| compound | symmetry | theory | remark | hole mass (harmonic mean over directions) [m_e] |
|---|---|---|---|---|
| orthorhombic AgKCsSb | No. 40 | vdW-DF3-opt2 | doubtful | 2.567 |